Calculated properties

Ta5Nb3N8 in Amm2
functional: DFT (LDA)
remark: doubtful: it includes the strain energy of another functional's geometry
mixing energy relative to NbN and TaN in the P63/mmc structure: -3.664 meV/atom